Computed values

formula & method & remark & binding energy (positive if they attract) (between neutral defects) [eV] \\
\hline
Ru on W's site beside a vacancy of S in free-standing monolayer 2H-WS2 & HSE06 & not checked against measurements & 1.69 \\
Hf_Mo–V_S complex in free-standing monolayer 2H-MoS2 & r²SCAN+rVV10 & not checked against measurements & 0.27 \\